Computed values

r2SCAN+U+rVV10 run on chromium(III) oxychloride (Pmmn) finished: holes' least distance to the next band, among the states near their edge = 0.45 eV, hole mass in the lightest direction = 0.58 mₑ, hole mass in the heaviest direction = 2.67 mₑ, holes' distance to the next band at their edge = 0.68 eV